Q: What does r²SCAN give for monoclinic AgZrVO<sub>5</sub> (space group C2/c, #15)?
A: The bulk modulus is 35.0 GPa.

Task: estimate the r²SCAN result for orthorhombic LaCuSnSe<sub>2</sub>S (space group Cmcm, #63).
Answer: bulk modulus 47.4 GPa